1. rhombohedral W₅AlC₆ (R3̄m): PBE density 13.63 g/cm³, energy above competing phases 117 meV/atom, cohesive energy 7.73 eV/atom, states at Fermi level 0.30 per eV per atom
2. tetragonal Cu₂As (P4/nmm): r²SCAN density 8.00 g/cm³, energy above competing phases 14 meV/atom, cohesive energy 3.54 eV/atom, states at Fermi level 0.323 per eV per atom
3. C14 WBe2 (P63/mmc): r²SCAN density 10.75 g/cm³, cohesive energy 5.51 eV/atom, states at Fermi level 0.31 per eV per atom; vs lab value: density 10.744 g/cm³ (X-ray density)
4. cubic LiHfOs₂H₆ (Fm3̄m): r²SCAN density 11.15 g/cm³, energy above competing phases 231 meV/atom, cohesive energy 3.88 eV/atom, states at Fermi level 0.24 per eV per atom
5. orthorhombic PbSnO₃ (Pnma): r²SCAN density 8.41 g/cm³, energy above competing phases 92 meV/atom, cohesive energy 4.47 eV/atom; vs lab value: PbSnO3 (phase not stated): density 8.1 g/cm³
6. rhombohedral Li₂RuVO₆ (R3): r2SCAN+rVV10 density 4.61 g/cm³, cohesive energy 5.19 eV/atom
7. cubic Ti₃Mo (Fm3̄m): PBE density 6.00 g/cm³, energy above competing phases 51 meV/atom, cohesive energy 5.53 eV/atom, states at Fermi level 1.76 per eV per atom
8. LaZnIn (P63mc): r²SCAN density 6.85 g/cm³, energy above competing phases -52 meV/atom, cohesive energy 3.20 eV/atom, states at Fermi level 0.10 per eV per atom
9. CuMn2O4 (Imma): r²SCAN density 5.48 g/cm³; vs lab value: CuMn2O4 (Fd-3m): density 5270 kg/m³, or 5.27 g/cm³
10. cubic GdPd₂Pb (Fm3̄m): PBE density 11.45 g/cm³, energy above competing phases 27 meV/atom, cohesive energy 4.18 eV/atom, states at Fermi level 0.59 per eV per atom
11. hexagonal Mo₆Mn₆P₇ (P6̄): r²SCAN density 7.14 g/cm³, energy above competing phases 1 meV/atom, cohesive energy 4.61 eV/atom, states at Fermi level 0.42 per eV per atom
12. Fe2RuSi (F-43m): r²SCAN density 8.36 g/cm³, energy above competing phases 26 meV/atom, cohesive energy 5.39 eV/atom, states at Fermi level 0.47 per eV per atom